Simulation summary

r²SCAN+rVV10 gives rock salt RbBr a formation energy per atom of -2.0 eV per atom. Measurements on it find a formation enthalpy of -389.2 kJ/mol, or -2.017 eV/atom (298 K).
r²SCAN predicts that LiMgHg (P63/mmc) has a formation energy per atom of -0.3 eV per atom.